Calculated properties

Sc2O3 [C2/m] / r2SCAN0 / theoretical band gap: 6.73 eV; vs experimental value: Sc2O3 (Ia-3): band gap = 5.7 eV
Cu2 Li1 Ta1 Te4 [P$\bar{4}$2m, tetragonal] / DFT-HSE06 / theoretical band gap: 1.78 eV